At the ωB97M-V//r2SCAN+rVV10 with a CCSD(T) cluster correction level, the etch step (*O)3Si(OH) + HF(g) + NH3(g) → (*O)2SiF(OH) + *OH + NH3(g) (HF breaking the Si-O back bond, with NH3 as the proton's relay) on a-SiO2, surface OH number density = 4.1 per nm² (at a site where one Si atom starts bonded to O at 1.59, O at 1.61, O at 1.64, O at 1.65 Å, 1.45 nm² cell) (remark: not checked against measurements; a proton is already shared or passed in the adsorbed state; one patch of a glass that a learned potential made; one site of one small amorphous model; the surface is metastable, as it has a lower form) shows a co-adsorption energy of both molecules before reaction (negative if bound) of -1.55 eV.